Formula; Symmetry; Case; Theory; ΔE vs. C2/c order [meV per atom]
monoclinic Pb3Se2Te; C2/m; ordered C2/m structure; r2SCAN; -3.885
triclinic C4Ta3W; P-1; C2/m chemical order, 42% hetero-pairs; SevenNet-l3i5 (machine-learned potential); 2.552